We ran TASK on Mg6P3N in Ia-3 and found that its theoretical band gap is 1.64 eV.
When Sn2HfS4 in Pnma (carriers: electrons) is calculated with HSE06 with spin-orbit coupling where it matters, over all directions, the electron effective mass is 0.67 m_e.
When Bi2Pb3Te6 in P3_112 is calculated with r²SCAN+rVV10, the static dielectric constant is 253.8.
When In4Te2S in Pnnm is calculated with r²SCAN+rVV10, the volume is 30.2 Å³/atom.
We ran phonons alone in r²SCAN, at 300 K on Sc4CaB4ON2 in P-3m1 (spin-orbit: if heavy) and found that its phonon-limited resistivity at 300 K in r2SCAN, with any correction for spin-orbit coupling is 26.02 μΩ cm and its mean free path of electrons at 300 K in r2SCAN, with any correction for spin-orbit coupling is 9.9 nm.
We ran HSE06, with r²SCAN's spin-orbit correction on HfCaS3 in Pnma (wavelength: 355, thickness: 2000, diameter: 80, bias: 5, gap: HSE06, bands: semilocal) and found that its theoretical band gap in the photodiode is 2.27 eV.
We ran r²SCAN+rVV10 on chalcopyrite BeSiAs2(102) in I-42d and found that its surface energy is 1.20 J/m2.
We ran r²SCAN+rVV10 on Mg3SbAs in P3m1 and found that its bulk modulus is 52 GPa.
We ran the bands' velocities (r²SCAN, with PBEsol's spin-orbit correction) on TlOsOBr4 in C2/m and found that its plasma energy in r2SCAN, with any correction for spin-orbit coupling is 1.68 eV.
When NiPdB2O6 in R-3 (temperature: 300) is calculated with Boltzmann equation in r²SCAN+U, the mean width of the phonons, as a share of their frequency, at 300 K by the Boltzmann equation in r2SCAN+U is 0.81 % and the share of the lattice thermal conductivity that is tunnelling between modes at 300 K by the Boltzmann equation in r2SCAN+U is 0.86 %.
When Al5Sb3Te3 in Pmm2 is calculated with r²SCAN+rVV10, the magnetic moment is 0.00 μB/atom.
When La2GaAlO6 in P21/c is calculated with HSE, the theoretical band gap is 5.76 eV.